Computed values

At the r2SCAN on r2SCAN+rVV10 geometries level, one Ar atom in densified amorphous SiO2 (at one cell's bottleneck, in a ring of 7 Si and 7 O atoms, centred 1.83 Å from the nearest atom of the undisturbed glass, closest contact Ar to O 2.43 Å) (remark: not checked against measurements; the glass is a bond-switching model) shows a barrier to permeation (highest point of the easiest path through the glass, relative to the free gas) of 3.32 eV and a barrier to diffusion (highest point of the easiest path through the glass, relative to the lowest site) of 2.79 eV.